When KSrZr2O6 (space group P4/mmm, no. 123) is calculated with GGA-PBEsol, the lowest zone-center optical phonon frequency (negative if imaginary) is -50.70 cm^-1.
When BaCaGeBi (space group Pmmm, no. 47) (fixed BaCaSnBi cell) is calculated with r²SCAN, the theoretical band gap E_g is 0.00 eV.